Computed values

Heusler LuCu2In (Fm-3m), Al substituting for In, 1 in 8 / PBE (remark: doubtful) / mean density of states in a window of roughly ±0.4 eV centred on EF 0.337 states/eV per atom
AuCoNi2Sn4 (P2/m) / r2SCAN (remark: doubtful: it includes the strain energy of another functional's geometry) / formation enthalpy -0.14 eV per atom